Calculated properties

NbTi₅C₆(010) slab in C2/m, 13.8-Å-thick slab by DFT (r2SCAN) → density of states within about 0.2 eV of the Fermi level 0.277 states/eV per atom
Hf₅NbRu₄ in P4/mmm by DFT-PBEsol → density of states within about 0.2 eV of the Fermi level 0.463 states/eV per atom, shear modulus (Hill average) 92.99 GPa, Young's modulus (Hill average) 240.4 GPa, elastic constant C11 356.2 GPa, elastic constant C12 126.6 GPa, elastic constant C13 117.7 GPa
TaPt₂Si₃(110) slab in Pmc2₁, 10.0-Å-thick slab by r2SCAN+SOC → density of states within about 0.2 eV of the Fermi level 0.379 states/eV per atom
ScZrN2 in R-3m, (11-20) surface, 8.0 Å film by DFT-PBEsol (remark: doubtful) → density of states within about 0.2 eV of the Fermi level 0.295 states/eV per atom
NiTi in P21/m, (100) surface, 8.4 Å film by DFT-PBEsol → density of states within about 0.2 eV of the Fermi level 0.984 states/eV per atom
BaRh2B2 in I4/mmm, (101) surface, 7.3 Å film by rMS-RPBEl (remark: doubtful) → density of states within about 0.2 eV of the Fermi level 0.353 states/eV per atom
Sc₃As₂S(101̄0) slab in P3̄m1, 9.8-Å-thick slab by optPBE-vdW → density of states within about 0.2 eV of the Fermi level 0.818 states/eV per atom
Ti2GeSi3 in Pmm2, (110) surface, 6.7 Å film by hybrid DFT (HSE06) → density of states within about 0.2 eV of the Fermi level 0.397 states/eV per atom
SrMg₄Ag₂(001) slab in P4₂/mnm, 4.6-Å-thick slab by DFT-PBEsol (remark: doubtful) → density of states within about 0.2 eV of the Fermi level 0.530 states/eV per atom
Hf₆AlN in R3̄ by DFT-PBEsol → density of states within about 0.2 eV of the Fermi level 0.831 states/eV per atom, shear modulus (Hill average) 53.73 GPa, Young's modulus (Hill average) 142.0 GPa, elastic constant C11 208.0 GPa, elastic constant C12 92.69 GPa, elastic constant C13 85.27 GPa
TiMo₈ in I4/mmm by vdW-DF3-opt1 → density of states within about 0.2 eV of the Fermi level 0.551 states/eV per atom
Rh₄PdAl₅ in P4/mmm by DFT (r2SCAN) → density of states within about 0.2 eV of the Fermi level 0.246 states/eV per atom
Sc₄Pt₂Ag(0001) slab in R3̄m, 14.8-Å-thick slab by DFT (r2SCAN) → density of states within about 0.2 eV of the Fermi level 0.694 states/eV per atom
Mn₃P(110) slab in I4̄, 12.4-Å-thick slab by DFT (r2SCAN) → density of states within about 0.2 eV of the Fermi level 0.514 states/eV per atom, spin polarisation near the Fermi level -24.24 %, largest spin moment on one atom 3.600 μB
PtAl₄Ge(101) slab in P4/mmm, 6.9-Å-thick slab by DFT (LDA) → density of states within about 0.2 eV of the Fermi level 0.262 states/eV per atom
ZrPtPdIn(110) slab in F4̄3m, 4.6-Å-thick slab by hybrid DFT (HSE06) → density of states within about 0.2 eV of the Fermi level 0.608 states/eV per atom
Sc₃Sb₂Te(010) slab in C2/m, 12.3-Å-thick slab by r2SCAN+SOC → density of states within about 0.2 eV of the Fermi level 0.652 states/eV per atom
LaAuZn2In in I-4m2, (100) surface, 8.7 Å film by DFT (r2SCAN) (remark: doubtful) → density of states within about 0.2 eV of the Fermi level 0.477 states/eV per atom
BaMnRhP₂ in I4̄m2 by DFT (r2SCAN) → density of states within about 0.2 eV of the Fermi level 0.502 states/eV per atom, shear modulus (Hill average) 52.18 GPa, Young's modulus (Hill average) 131.8 GPa, elastic constant C11 191.9 GPa, elastic constant C12 69.15 GPa, elastic constant C13 58.16 GPa
V₄Fe₅Ga(101) slab in P4/mmm, 8.4-Å-thick slab by DFT (r2SCAN) (remark: doubtful) → density of states within about 0.2 eV of the Fermi level 0.777 states/eV per atom, spin polarisation near the Fermi level -16.04 %, largest spin moment on one atom 2.952 μB
Mg₃Sc₄Hf in P4/mmm by DFT-PBEsol → density of states within about 0.2 eV of the Fermi level 1.168 states/eV per atom, shear modulus (Hill average) 32.20 GPa, Young's modulus (Hill average) 81.07 GPa, elastic constant C11 106.0 GPa, elastic constant C12 16.81 GPa, elastic constant C13 47.03 GPa
TaFeB in P-62m, (10-10) surface, 15.3 Å film by DFT (r2SCAN) → density of states within about 0.2 eV of the Fermi level 0.468 states/eV per atom, spin polarisation near the Fermi level 34.75 %, largest spin moment on one atom 1.994 μB
Y₂PtTe(112̄0) slab in R3m, 10.3-Å-thick slab by MVS → density of states within about 0.2 eV of the Fermi level 0.350 states/eV per atom
NbAuAl(100) slab in I4mm, 8.9-Å-thick slab by WC → density of states within about 0.2 eV of the Fermi level 0.589 states/eV per atom
YZn₃(001) slab in Pnma, 9.9-Å-thick slab by DFT-PBEsol → density of states within about 0.2 eV of the Fermi level 0.685 states/eV per atom
SrCo₂Sb₂ in I4/mmm by r2SCAN+rVV10 → density of states within about 0.2 eV of the Fermi level 0.465 states/eV per atom, spin polarisation near the Fermi level -5.93 %, largest spin moment on one atom 1.017 μB
AuCu₃In in Imma by DFT-PBEsol → density of states within about 0.2 eV of the Fermi level 0.288 states/eV per atom, shear modulus (Hill average) 42.09 GPa, Young's modulus (Hill average) 114.7 GPa, Poisson's ratio (Hill average) 0.363, longitudinal speed of sound in a polycrystal 4.107 km/s, transverse speed of sound in a polycrystal 1.905 km/s
TiIrCoAl(110) slab in P4mm, 10.6-Å-thick slab by DFT (LDA) → density of states within about 0.2 eV of the Fermi level 0.431 states/eV per atom
Nb₃V(110) slab in Fm3̄m, 6.8-Å-thick slab by DFT-PBEsol → density of states within about 0.2 eV of the Fermi level 1.435 states/eV per atom
CoPd₂(001) slab in I4/mmm, 22.2-Å-thick slab by DFT-PBEsol → density of states within about 0.2 eV of the Fermi level 1.011 states/eV per atom, spin polarisation near the Fermi level -66.65 %, largest spin moment on one atom 2.069 μB
Y₈RuCu₂(100) slab in C2/m, 8.1-Å-thick slab by HISS → density of states within about 0.2 eV of the Fermi level 0.730 states/eV per atom
CaRuRhC₂(100) slab in I4̄m2, 14.8-Å-thick slab by r2SCAN+SOC → density of states within about 0.2 eV of the Fermi level 0.343 states/eV per atom